{"formula": "Cs2TiF6", "sg": "Fm-3m", "case": "(110) surface, 12.7 Å film", "xc": "r²SCAN+D3(BJ)-ATM+SOC", "specific surface energy [J m-2]": 0.2}